| Compound | Space group | Theory | Result |
|---|---|---|---|
| Au4H4SeS3 | Cm | HSE06+D3(BJ) | bulk modulus B0 25 GPa |
| HgSe2Zn | Cm, #8 | PET-OMat-S+D3(BJ) (machine-learned potential) | polycrystalline shear modulus in the Voigt-Reuss-Hill approximation 17.94 GPa; E_Hill 48.40 GPa; max. Γ phonon freq. (computed cell) 208.1 cm-1; formation energy referenced to the P63mc phases of ZnSe and HgSe 20.27 meV per atom; Poisson's ratio (Voigt–Reuss–Hill average) 0.349; longitudinal sound speed in the polycrystalline material 3.374 km/s |